At the rVV10 level, intermetallic CrAu3 (Pm-3m) shows a volume of 18 Å³ per atom.
According to LDA, PbZnPAs (R3m) has a volume of 24 Å³ per atom.